1. tetragonal germanium(IV) oxide, palladium-on-germanium substitution (Pd$_{\mathrm{Ge}}$), charge -1, spin 1/2, about C2h symmetry, nucleus: O with 2 Ge at 1.84 to 1.87 Å and 1 Pd at 1.97 Å, 1.97 Å from the atom with the most spin, mean of 2 alike: r2SCAN on HSE06 geometries (remark: in a test radical the isotropic part was over 25% off the all-electron value) isotropic ¹⁷O HFCC -17.7 MHz, electron–nuclear dipolar coupling constant T for ¹⁷O (A∥ = A$_{iso}$ + 2T) -2.07 MHz
2. orthorhombic hafnium(IV) oxide in No. 29, silicon–fluorine complex (Si$_{\mathrm{Hf}}$–F$_{\mathrm{O}}$), charge 0, spin 1/2, on the O site with 3 Hf at a mean 2.10 Å, about C1 symmetry, nucleus: O with 3 Hf at 2.09 to 2.16 Å, 2.51 Å from the atom with the most spin: HSE06 (remark: this charge is never the stable one; the electron may be partly the host's own) isotropic ¹⁷O HFCC -36.0 MHz, electron–nuclear dipolar coupling constant T for ¹⁷O (A∥ = A$_{iso}$ + 2T) -5.07 MHz, ¹⁷O nuclear quadrupole coupling e²Qq/h 1.53 MHz, asymmetry parameter η 0.69, spin-up minus spin-down electron count in the atom's Voronoi cell 0.046 electrons, s-orbital spin population in the atom's PAW sphere 0.004 electrons
3. zircon-type hafnium(IV) silicate, titanium–phosphorus complex (Ti$_{\mathrm{Hf}}$–P$_{\mathrm{Si}}$), charge -3, spin 1, about C1 symmetry, nucleus: O with 1 Si at 1.61 Å, 1 Hf at 2.06 Å and 1 Ti at 2.24 Å, 2.24 Å from the atom with the most spin: PBEsol on HSE06 geometries isotropic ¹⁷O HFCC -2.23 MHz, electron–nuclear dipolar coupling constant T for ¹⁷O (A∥ = A$_{iso}$ + 2T) -0.73 MHz, ¹⁷O nuclear quadrupole coupling e²Qq/h -3.01 MHz, spin-up minus spin-down electron count in the atom's Voronoi cell 0.022 electrons
4. monoclinic zirconium(IV) oxide, strontium–niobium complex (Sr$_{\mathrm{Zr}}$–Nb$_{\mathrm{Zr}}$), charge 0, spin 1/2, about C1 symmetry, nucleus: O with 2 Zr at 2.04 to 2.10 Å, 1 O at 2.09 Å and 1 Sr at 2.38 Å, with the most spin: DD-PBE0 on HSE06 geometries (remark: this charge is never the stable one) isotropic ¹⁷O HFCC -51.6 MHz, electron–nuclear dipolar coupling constant T for ¹⁷O (A∥ = A$_{iso}$ + 2T) -85.9 MHz, ¹⁷O nuclear quadrupole coupling e²Qq/h -8.50 MHz, spin-up minus spin-down electron count in the atom's Voronoi cell 0.529 electrons
5. α-Al2O3 in R-3c, Si on Al's site next to Zn on Al's site, charge +1, spin 1/2, about C1 symmetry, nucleus: O with 4 Al at 1.85 to 1.99 Å, 5.92 Å from the atom with the most spin: r2SCAN on HSE06 geometries (remark: in a test radical the isotropic part was over 25% off the all-electron value) isotropic ¹⁷O HFCC -5.67 MHz, electron–nuclear dipolar coupling constant T for ¹⁷O (A∥ = A$_{iso}$ + 2T) -5.13 MHz
6. cubic yttrium sesquioxide, aluminum–aluminum complex (Al$_{\mathrm{Y}}$–Al$_{\mathrm{Y}}$), charge -1, spin 1/2, on the Y site with 6 O at a mean 2.28 Å and the Y site with 6 O at a mean 2.28 Å, about C1 symmetry, nucleus: O with 4 Y at 2.23 to 2.35 Å, 4.47 Å from the atom with the most spin: DD-PBE0 on HSE06 geometries isotropic ¹⁷O HFCC -15.7 MHz, electron–nuclear dipolar coupling constant T for ¹⁷O (A∥ = A$_{iso}$ + 2T) -3.68 MHz, ¹⁷O nuclear quadrupole coupling e²Qq/h -1.05 MHz, spin-up minus spin-down electron count in the atom's Voronoi cell 0.067 electrons
7. beta-gallium sesquioxide, germanium–calcium complex (Ge$_{\mathrm{Ga}}$–Ca$_{\mathrm{Ga}}$), charge +1, spin 1/2, on the Ga site with 4 O at a mean 1.84 Å and the Ga site with 6 O at a mean 2.00 Å, about C1 symmetry, nucleus: O with 2 Ga at 1.91 to 2.07 Å and 1 Ca at 2.31 Å, with the most spin: PBEsol on HSE06 geometries isotropic ¹⁷O HFCC -23.5 MHz, electron–nuclear dipolar coupling constant T for ¹⁷O (A∥ = A$_{iso}$ + 2T) -77.0 MHz, ¹⁷O nuclear quadrupole coupling e²Qq/h -7.16 MHz, spin-up minus spin-down electron count in the atom's Voronoi cell 0.527 electrons
8. HfZrO4 in Pc, Co on Hf's site, polar orthorhombic phase, Hf and Zr in alternate (001) planes, charge 0, spin 5/2, about C1 symmetry, nucleus: O with 1 Co at 2.09 Å, 1 Hf at 2.10 Å and 2 Zr at 2.12 to 2.23 Å, 2.09 Å from the atom with the most spin: HSE06 (remark: a lower, rearranged state exists) isotropic ¹⁷O HFCC -9.89 MHz, electron–nuclear dipolar coupling constant T for ¹⁷O (A∥ = A$_{iso}$ + 2T) -4.05 MHz, ¹⁷O nuclear quadrupole coupling e²Qq/h -1.00 MHz, asymmetry parameter η 0.86, spin-up minus spin-down electron count in the atom's Voronoi cell 0.102 electrons, s-orbital spin population in the atom's PAW sphere 0.006 electrons
9. magnesium monoxide, vacancy–nitrogen complex (V$_{\mathrm{Mg}}$–N$_{\mathrm{O}}$), charge +1, spin 1, about Cs symmetry, nucleus: O with 6 Mg at 2.09 to 2.18 Å, 2.81 Å from the atom with the most spin, mean of 2 alike: HSE06 isotropic ¹⁷O HFCC -1.07 MHz, electron–nuclear dipolar coupling constant T for ¹⁷O (A∥ = A$_{iso}$ + 2T) -1.74 MHz, ¹⁷O nuclear quadrupole coupling e²Qq/h 0.56 MHz, asymmetry parameter η 0.79, spin-up minus spin-down electron count in the atom's Voronoi cell 0.017 electrons, net p-electron spin within the atom's projector augmented-wave sphere 0.014 electrons
10. alpha-quartz SiO2 in P3221, Mg on Si's site next to Mg on Si's site, charge -1, spin 1/2, about C1 symmetry, nucleus: O with 1 Si at 1.56 Å and 1 Mg at 1.88 Å, 2.49 Å from the atom with the most spin: r2SCAN on HSE06 geometries (remark: in a test radical the isotropic part was over 25% off the all-electron value) isotropic ¹⁷O HFCC -18.9 MHz, electron–nuclear dipolar coupling constant T for ¹⁷O (A∥ = A$_{iso}$ + 2T) -8.49 MHz